{"formula": "Rb2NbSeCl5", "sg": "I4mm", "case": "molybdenum-for-niobium substitution, 1 in 4", "xc": "PBEsol", "net spin magnetization integrated over the cell [Bohr magnetons]": 1, "highest spin moment of any atom [Bohr magnetons]": 0.873}
{"formula": "double perovskite MgLa2TiO6", "case": "cerium-for-lanthanum substitution, 1 in 8", "xc": "PBEsol", "net spin magnetization integrated over the cell [Bohr magnetons]": 1, "highest spin moment of any atom [Bohr magnetons]": 0.779}
{"formula": "Ca2Ta2O7", "sg": "Fd-3m", "case": "rhenium-for-calcium substitution, 1 in 8", "xc": "PBEsol", "net spin magnetization integrated over the cell [Bohr magnetons]": 5, "highest spin moment of any atom [Bohr magnetons]": 2.541}
{"formula": "SrZrP2O8", "sg": "P-1", "case": "yttrium-for-zirconium substitution, 1 in 4", "xc": "r²SCAN", "net spin magnetization integrated over the cell [Bohr magnetons]": 1, "highest spin moment of any atom [Bohr magnetons]": 0.307}
{"formula": "Bi2O2BrI", "case": "neutral missing bismuth atom (site 1 of 2) in a sheet, 24-atom cell", "xc": "r2SCAN+D4", "remark": "doubtful: the moment doesn't fit the electron count, so bands are partly filled on this k-mesh", "net spin magnetization integrated over the cell [Bohr magnetons]": 0.660, "highest spin moment of any atom [Bohr magnetons]": 0.171}
{"formula": "Y2ScAlO6", "sg": "R-3", "case": "Ti substituting for Sc, 1 in 4", "xc": "r²SCAN", "net spin magnetization integrated over the cell [Bohr magnetons]": 1, "highest spin moment of any atom [Bohr magnetons]": 0.807}
{"formula": "Zr3GeO8", "sg": "I-42m", "case": "copper-for-zirconium substitution (4-fold site), 1 in 12", "xc": "r²SCAN", "remark": "doubtful: the cell isn't fully relaxed", "net spin magnetization integrated over the cell [Bohr magnetons]": 1, "highest spin moment of any atom [Bohr magnetons]": 0.690}
{"formula": "sodalite-type Ca4Al6O13", "case": "rhodium-for-aluminum substitution, 1 in 12", "xc": "r²SCAN", "net spin magnetization integrated over the cell [Bohr magnetons]": 2, "highest spin moment of any atom [Bohr magnetons]": 1.160}
{"formula": "ScSiSe3", "case": "thallium-for-silicon substitution in a sheet, 1 in 8", "xc": "LDA", "net spin magnetization integrated over the cell [Bohr magnetons]": 0.997, "highest spin moment of any atom [Bohr magnetons]": 0.102}
{"formula": "NaCd2GaO4", "sg": "I-42m", "case": "neutral missing sodium atom, 40-atom cell", "xc": "r2SCAN+D3(BJ)", "net spin magnetization integrated over the cell [Bohr magnetons]": 0.925, "highest spin moment of any atom [Bohr magnetons]": 0.066}
{"formula": "Ta2VO6", "sg": "P42/mnm", "case": "Co substituting for Ta, 1 in 8", "xc": "r²SCAN", "remark": "not the ground state", "net spin magnetization integrated over the cell [Bohr magnetons]": 12, "highest spin moment of any atom [Bohr magnetons]": 2.618}
{"formula": "melilite-type Sr2MnGe2O7", "case": "sulfur-for-oxygen substitution (site 2 of 3), 1 in 28", "xc": "r2SCAN+rVV10", "net spin magnetization integrated over the cell [Bohr magnetons]": 20, "highest spin moment of any atom [Bohr magnetons]": 4.199}